HSE06 predicts that YNbN2I2 (#13) has a computed least direct gap of 2.21 eV.
PBE predicts that Y2Ni17 intermetallic (#12) has an energy of formation of -0.2 eV/atom.
r2SCAN gives strontium nickel iron oxide (Sr2NiFeO6) (#225) a volume of 11 Å³/atom.
r2SCAN gives Ba2CuSbO6 (#225) a largest atomic moment of 0.90 μB, a magnetisation of 0.00 T and a lead of parallel spins over the best other order of -75 meV per magnetic atom.